| crystal | system | method | remark | result |
|---|---|---|---|---|
| isolated Mn⁰–Rh⁰ atom pair | spin-polarized (unrestricted), lowest state found | scalar-relativistic LDA | unlike r2SCAN's | net number of unpaired spins (1.2 Å apart) 0.00; net number of unpaired spins (1.3 Å apart) 0.00; net number of unpaired spins (1.4 Å apart) 0.00 |
| isolated Mn⁰–Xe⁰ atom pair | spin-polarized (unrestricted), lowest state found | scalar-relativistic r²SCAN | - | net number of unpaired spins (2.2 Å apart) 5; net number of unpaired spins (2.4 Å apart) 5; net number of unpaired spins (2.6 Å apart) 5; net number of unpaired spins (2.8 Å apart) 5; net number of unpaired spins (3 Å apart) 5; net number of unpaired spins (3.25 Å apart) 5 |
| isolated Ti⁰–Cs⁰ atom pair | spin-polarized (unrestricted), lowest state found | scalar-relativistic r²SCAN | spin-contaminated, so the true ground state's may differ | net number of unpaired spins (0.4 Å apart) 1 |
| an isolated pair of neutral F and Y atoms | lowest electronic state found, spin-unrestricted | scalar-relativistic r²SCAN | - | net number of unpaired spins (0.15 Å apart) 0.00; net number of unpaired spins (0.2 Å apart) 2; net number of unpaired spins (0.25 Å apart) 2; net number of unpaired spins (0.8 Å apart) 2; net number of unpaired spins (0.9 Å apart) 2; net number of unpaired spins (1 Å apart) 2 |
| isolated Co⁰–Ir⁰ atom pair | spin-polarized (unrestricted), lowest state found | scalar-relativistic MP2 | unlike r2SCAN's | net number of unpaired spins (1.4 Å apart) 0.00 |
| isolated Ar⁰–As⁰ atom pair | spin-polarized (unrestricted), lowest state found | scalar-relativistic CCSD(T) | unlike r2SCAN's | net number of unpaired spins (0.8 Å apart) 1 |
| an isolated pair of neutral Xe and Os atoms | lowest electronic state found, spin-unrestricted | scalar-relativistic Hartree-Fock | unlike r2SCAN's | net number of unpaired spins (0.4 Å apart) 2; net number of unpaired spins (0.7 Å apart) 2; net number of unpaired spins (1.2 Å apart) 0.00; net number of unpaired spins (2 Å apart) 4; net number of unpaired spins (2.2 Å apart) 4 |
| isolated B⁰–Ag⁰ atom pair | spin-polarized (unrestricted), lowest state found | scalar-relativistic Hartree-Fock | unlike r2SCAN's | net number of unpaired spins (0.6 Å apart) 4; net number of unpaired spins (0.7 Å apart) 2; net number of unpaired spins (0.8 Å apart) 2; net number of unpaired spins (0.9 Å apart) 2; net number of unpaired spins (1 Å apart) 2; net number of unpaired spins (1.1 Å apart) 2 |
| isolated Fe⁰–Ag⁰ atom pair | spin-polarized (unrestricted), lowest state found | scalar-relativistic r²SCAN | spin-contaminated, so the true ground state's may differ | net number of unpaired spins (0.3 Å apart) 1; net number of unpaired spins (2 Å apart) 3; net number of unpaired spins (2.2 Å apart) 3 |
| an isolated pair of neutral H and Ni atoms | lowest electronic state found, spin-unrestricted | scalar-relativistic r²SCAN | - | net number of unpaired spins (0.25 Å apart) 1; net number of unpaired spins (0.3 Å apart) 1; net number of unpaired spins (0.35 Å apart) 1; net number of unpaired spins (0.4 Å apart) 1; net number of unpaired spins (0.45 Å apart) 1; net number of unpaired spins (0.5 Å apart) 1 |
| isolated N⁰–Co⁰ atom pair | spin-polarized (unrestricted), lowest state found | scalar-relativistic LDA | unlike r2SCAN's | net number of unpaired spins (0.6 Å apart) 0.00; net number of unpaired spins (0.7 Å apart) 0.00; net number of unpaired spins (0.8 Å apart) 0.00; net number of unpaired spins (0.9 Å apart) 0.00; net number of unpaired spins (1 Å apart) 0.00; net number of unpaired spins (1.1 Å apart) 0.00 |
| an isolated pair of neutral S and Mo atoms | lowest electronic state found, spin-unrestricted | scalar-relativistic Hartree-Fock | unlike r2SCAN's | net number of unpaired spins (1.3 Å apart) 4; net number of unpaired spins (1.4 Å apart) 4; net number of unpaired spins (1.5 Å apart) 4; net number of unpaired spins (1.6 Å apart) 4 |